Simulation summary

## PbO, sheet, +3% uniaxial strain in its plane, at right angles to a shortest lattice vector
DFT (PBE) results
ionization potential: 4.5 eV

## zinc-blende aluminium phosphide, -1.6% biaxial strain in the (001) plane
DFT (PBE) results
remark: without LO-TO splitting
highest zone-center phonon: 439 cm-1
lab value: unstrained AlP (zincblende, F-43m): zone-centre TO phonon = 54.5 meV, or 440 cm⁻¹

## γ-nickel
DFT-LDA results
bulk modulus: 255 GPa
lab value: bulk modulus = 186 GPa (fcc)

## BiLiO6Pb2 (#146)
MACE-MPA-0 (machine-learned potential) results
volume: 14 Å³/atom

## RbN2 (I4/mmm), -0.75% biaxial strain in the (100) plane
DFT (r2SCAN) results
volume: 21 Å³/atom

## ZnSe (zinc(II) selenide) (#225)
DFT-LDA results
bulk modulus: 93 GPa
lab value: ZnSe (zincblende, F-43m): bulk modulus = 62 GPa (ultrasonic)

## Al3As2GaSb2 (#35), +3.6% biaxial strain in the (001) plane
GW (G0W0 from PBE) results
computed band gap: 0.7 eV

## vacancy-ordered double perovskite cesium tin(IV) chloride
DFT (PBEsol) results
lowest optical phonon at the zone centre (negative if imaginary): 46.31 cm⁻¹
mean electronic relative permittivity: 2.976
long-wavelength refractive index (mean over directions): 1.725
birefringence (extraordinary less ordinary index): 0.000
lab value: refractive index = 1.672 (cubic, at 589 nm)